Crystal & System & Method & Remark & Result \\
\hline
aqueous complexation reaction [Ga(H₂O)₆]³⁺ + C₂F₃O₂⁻ = [Ga(C₂F₃O₂)(H₂O)₅]²⁺ + H₂O & ligand, in any protonation state: trifluoroacetate & ωB97M-V/C-PCM//B3LYP-D4 with no outer waters & the same calculation in ωB97M-V/SMD missed its lab check & common logarithm of the equilibrium binding constant at 25 °C 12.1 \\
the aqueous equilibrium [Fe(H2O)6]³⁺ + C2H6O7P2²⁻ ⇌ [Fe(C2H6O7P2)(H2O)5]⁺ + H2O & ligand, in any protonation state: 1-hydroxyethane-1,1-diphosphonate & ωB97M-V/SMD//B3LYP-D4 with 12 explicit outer waters & this method missed its lab check; the method's mean absolute error on like measurements is 1.8 log units & common logarithm of the equilibrium binding constant at 25 °C 7.2; standard Gibbs energy of reaction (Δ_rG°) at 25 °C -40.9 kJ/mol \\
reaction of [Zn(H₂O)₆]²⁺ with NO₂⁻ in water to give [Zn(NO₂)(H₂O)₄]⁺ and 2 H₂O & ligand, in any protonation state: nitrite & DLPNO-CCSD(T)/CBS//B3LYP-D4 plus ωB97M-V/SMD solvation with no outer waters & the same calculation in ωB97M-V/SMD missed its lab check; the method's mean absolute error on like measurements is 9.5 log units & common logarithm of the equilibrium binding constant at 25 °C 5.9 \\
the aqueous equilibrium [Co(H2O)6]³⁺ + C3H3N2⁻ ⇌ [Co(C3H3N2)(H2O)5]²⁺ + H2O & ligand, in any protonation state: imidazole & r²SCAN-D4/SMD//B3LYP-D4 with 12 explicit outer waters & the same calculation in ωB97M-V/SMD missed its lab check; the method's mean absolute error on like measurements is 1.9 log units; a ligand is largely a radical, so the oxidation state is only formal & common logarithm of the equilibrium binding constant at 25 °C 7.9 \\
reaction [In(H₂O)₆]³⁺ + C₅H₅N ⇌ [In(C₅H₅N)(H₂O)₅]³⁺ + H₂O in aqueous solution & ligand, in any protonation state: pyridine & r²SCAN-D4/SMD//B3LYP-D4 with no outer waters & the same calculation in ωB97M-V/SMD missed its lab check; the method's mean absolute error on like measurements is 8.8 log units & common logarithm of the equilibrium binding constant at 25 °C 4.3 \\
ligand exchange [Ru(H₂O)₆]³⁺ + I⁻ → [RuI(H₂O)₅]²⁺ + H₂O in water & - & r²SCAN-D4/SMD//B3LYP-D4 with 12 explicit outer waters & the same calculation in ωB97M-V/SMD missed its lab check; the method's mean absolute error on like measurements is 1.9 log units & common logarithm of the equilibrium binding constant at 25 °C 3.1 \\
the aqueous equilibrium [Ce(H2O)8]³⁺ + NH2OH ⇌ [Ce(NH2OH)(H2O)7]³⁺ + H2O & ligand, in any protonation state: hydroxylamine & ωB97M-V/SMD//B3LYP-D4 with 12 explicit outer waters & this method missed its lab check; the method's mean absolute error on like measurements is 1.8 log units & common logarithm of the equilibrium binding constant at 25 °C 1.8; standard Gibbs energy of reaction (Δ_rG°) at 25 °C -10.4 kJ/mol \\
conversion of aqueous [Co(H₂PO₄)(H₂O)₅]⁺ and H₂PO₄⁻ into dissolved [Co(H₂PO₄)₂(H₂O)₄] plus H₂O & ligand, in any protonation state: phosphate & PBE0-D3(BJ)/SMD//B3LYP-D4 with 12 explicit outer waters & the same calculation in ωB97M-V/SMD missed its lab check; the method's mean absolute error on like measurements is 2.2 log units & common logarithm of the equilibrium binding constant at 25 °C 1.6 \\
aqueous equilibrium [La(H2O)9]³⁺ + C2H4O7P2⁴⁻ ⇌ [La(C2H4O7P2)(H2O)5]⁻ + 4 H2O & ligand, in any protonation state: 1-hydroxyethane-1,1-diphosphonate & ωB97M-V/SMD//B3LYP-D4 with no outer waters & this method missed its lab check; the method's mean absolute error on like measurements is 8.1 log units & common logarithm of the equilibrium binding constant at 25 °C 26.9; standard Gibbs energy of reaction (Δ_rG°) at 25 °C -153.5 kJ/mol \\
aqueous-phase ligand substitution [Cu(H₂O)₆]²⁺ + C₅H₇NO₄²⁻ → [Cu(C₅H₇NO₄)(H₂O)₃] + 3 H₂O & ligand, in any protonation state: L-glutamate & ωB97M-V/SMD//B3LYP-D4 with 12 explicit outer waters & this method missed its lab check; the method's mean absolute error on like measurements is 1.8 log units & common logarithm of the equilibrium binding constant at 25 °C 10.1; standard Gibbs energy of reaction (Δ_rG°) at 25 °C -57.7 kJ/mol \\
aqueous-phase complexation of [MoF₄(H₂O)₂]⁻ with F⁻ yielding [MoF₅(H₂O)]²⁻ and H₂O & - & r²SCAN-D4/SMD//B3LYP-D4 with 12 explicit outer waters & the same calculation in ωB97M-V/SMD missed its lab check; the method's mean absolute error on like measurements is 1.9 log units & common logarithm of the equilibrium binding constant at 25 °C -3.0 \\
reaction of [Cu(H₂O)₆]²⁺ with C₂H₄NO₂⁻ in water to give [Cu(C₂H₄NO₂)(H₂O)₄]⁺ and 2 H₂O & ligand, in any protonation state: glycinate & PBE0-D3(BJ)/SMD//B3LYP-D4 with no outer waters & the same calculation in ωB97M-V/SMD missed its lab check; the method's mean absolute error on like measurements is 8.8 log units & common logarithm of the equilibrium binding constant at 25 °C 19.3 \\
[Zn(H₂O)₆]²⁺(aq) + C₇H₆N₂(aq) ⇌ [Zn(C₇H₆N₂)(H₂O)₅]²⁺(aq) + H₂O & ligand, in any protonation state: benzimidazole & ωB97M-V/SMD//B3LYP-D4 with 12 explicit outer waters & this method missed its lab check; the method's mean absolute error on like measurements is 1.8 log units & common logarithm of the equilibrium binding constant at 25 °C 5.3; standard Gibbs energy of reaction (Δ_rG°) at 25 °C -30.5 kJ/mol \\
aqueous complexation reaction [Ga(H₂O)₆]³⁺ + CHN₄⁻ = [Ga(CHN₄)(H₂O)₅]²⁺ + H₂O & ligand, in any protonation state: tetrazolate & ωB97M-V/C-PCM//B3LYP-D4 with no outer waters & the same calculation in ωB97M-V/SMD missed its lab check & common logarithm of the equilibrium binding constant at 25 °C 14.5 \\
displacement of one H₂O from [Ni(H₂O)₆]²⁺(aq) by C₃H₃N₂⁻(aq) to form [Ni(C₃H₄N₂)(OH)(H₂O)₄]⁺(aq) & ligand, in any protonation state: pyrazole & PBE0-D3(BJ)/SMD//B3LYP-D4 with 12 explicit outer waters & the same calculation in ωB97M-V/SMD missed its lab check; the method's mean absolute error on like measurements is 2.2 log units & common logarithm of the equilibrium binding constant at 25 °C 10.4 \\
aqueous equilibrium [Cr(H2O)6]³⁺ + C6H5O7³⁻ ⇌ [Cr(C6H5O7)(H2O)3] + 3 H2O & ligand, in any protonation state: citrate & r²SCAN-D4/SMD//B3LYP-D4 with 12 explicit outer waters & the same calculation in ωB97M-V/SMD missed its lab check; the method's mean absolute error on like measurements is 1.9 log units & common logarithm of the equilibrium binding constant at 25 °C 21.4 \\
aqueous equilibrium [Ce(H2O)8]³⁺ + NH3 ⇌ [Ce(NH3)(H2O)8]³⁺ & - & LC-ωPBE-D3(BJ)/SMD//B3LYP-D4 with no outer waters & the same calculation in ωB97M-V/SMD missed its lab check; the method's mean absolute error on like measurements is 8.8 log units & common logarithm of the equilibrium binding constant at 25 °C -0.4 \\
aqueous-phase ligand substitution [CdF₂(H₂O)₄] + F⁻ → [CdF₃(H₂O)₂]⁻ + 2 H₂O & - & DLPNO-CCSD(T)/CBS//B3LYP-D4 plus ωB97M-V/SMD solvation with no outer waters & the same calculation in ωB97M-V/SMD missed its lab check; the method's mean absolute error on like measurements is 9.5 log units & common logarithm of the equilibrium binding constant at 25 °C 11.4 \\
[Cu(H₂O)₄]⁺(aq) + C₃H₆NO₂⁻(aq) ⇌ [Cu(C₃H₆NO₂)(H₂O)](aq) + 3 H₂O & ligand, in any protonation state: β-alaninate & ωB97M-V/C-PCM//B3LYP-D4 with no outer waters & the same calculation in ωB97M-V/SMD missed its lab check & common logarithm of the equilibrium binding constant at 25 °C 12.6 \\
complex formation in water (C₄H₄O₄²⁻ + [In(H₂O)₆]³⁺ ⇌ [In(C₄H₄O₄)(H₂O)₅]⁺ + H₂O) & ligand, in any protonation state: succinate & ωB97M-V/SMD//B3LYP-D4 with 12 explicit outer waters & this method missed its lab check; the method's mean absolute error on like measurements is 1.8 log units & common logarithm of the equilibrium binding constant at 25 °C 8.3; standard Gibbs energy of reaction (Δ_rG°) at 25 °C -47.4 kJ/mol \\
ligand exchange [Al(H₂O)₆]³⁺ + F⁻ → [AlF(H₂O)₅]²⁺ + H₂O in water & - & ωB97M-V/C-PCM//B3LYP-D4 with no outer waters & the same calculation in ωB97M-V/SMD missed its lab check & common logarithm of the equilibrium binding constant at 25 °C 30.5 \\
the aqueous equilibrium [Ni(H2O)6]²⁺ + C4H13N3 ⇌ [Ni(C4H13N3)(H2O)3]²⁺ + 3 H2O & ligand, in any protonation state: diethylenetriamine & r²SCAN-D4/SMD//B3LYP-D4 with 12 explicit outer waters & the same calculation in ωB97M-V/SMD missed its lab check; the method's mean absolute error on like measurements is 1.9 log units & common logarithm of the equilibrium binding constant at 25 °C 14.6 \\
aqueous-phase ligand substitution [Cu(H₂O)₆]²⁺ + C₄H₄O₆²⁻ → [Cu(C₄H₄O₆)(H₂O)₃] + 3 H₂O & ligand, in any protonation state: L-tartrate & PBE0-D3(BJ)/SMD//B3LYP-D4 with no outer waters & the same calculation in ωB97M-V/SMD missed its lab check; the method's mean absolute error on like measurements is 8.8 log units & common logarithm of the equilibrium binding constant at 25 °C 13.8 \\
displacement of one H₂O from [Mn(H₂O)₆]²⁺(aq) by CH₂N₅⁻(aq) to form [Mn(CH₂N₅)(H₂O)₅]⁺(aq) & ligand, in any protonation state: 5-aminotetrazolate & PBE0-D3(BJ)/SMD//B3LYP-D4 with 12 explicit outer waters & the same calculation in ωB97M-V/SMD missed its lab check; the method's mean absolute error on like measurements is 2.2 log units & common logarithm of the equilibrium binding constant at 25 °C 3.1 \\